Computed values

reaction Ru(cymene)(chd)* → Ru(cyclo[C(C(CH3)2)CHCHC(CH3)CHCH])(chd)* + H* on Ru(0001) precovered with 5.7 NH per nm², 1.59 nm² cell, chd: 1,3-cyclohexadiene, cymene: p-cymene by rev-vdW-DF2 (remark: the barrier may be too high, as the path starts above the reactants' lowest state) → C-H bond length in the transition state (breaking bond) 1.50 Å, magnitude of the imaginary vibrational wavenumber at the saddle point, slab kept rigid 895 1/cm, net Bader charge of the adsorbate at the transition state -0.37 e, ZPE(TS) − ZPE(reactant state) -0.26 eV
gaseous SeMe(iPr), name: isopropyl(methyl)selenium by ωB97M-V without VV10//ωB97X-D3(BJ) (remark: not checked against measurements) → isotropic static electronic polarizability 12.2 Å³